First-principles data

Ag2LiCl2Br [P3m1], neutral missing silver atom (next to 3 Br and 3 Cl), 24-atom supercell / DFT-r2SCAN (remark: doubtful: the moment doesn't fit the electron count, so bands are partly filled on this k-mesh) / total spin moment m_s of the cell: 0.570 μ_B / maximum spin magnetic moment on a single atom: 0.053 μ_B
VNbO4 [I41md] / DFT-PBEsol / volume per atom: 10.8 Å3/atom
B1 TaC, (0 0 1) face, 11.2 Å thick layer / DFT-r2SCAN / surface energy: 1.64 J/m2 [observed: TaC (phase not stated): mean surface energy 1.29 J/m² (1373 K)]
Cu2WP2Cl2 [Fmm2], sheet, 1 layer / PBE+D3(BJ) / ΔE_f: 0.06 eV/atom